DFT results

Formula & Functional & Remark & Reaction energy (each species adsorbed separately) [eV] \\
\hline
reaction AlClI$_3$* → AlClI$_2$* + I* on Al-terminated D023-ZrAl$_3$(110) & r2SCAN+rVV10//rev-vdW-DF2 & this method puts whole depositions too far uphill & -1.36 \\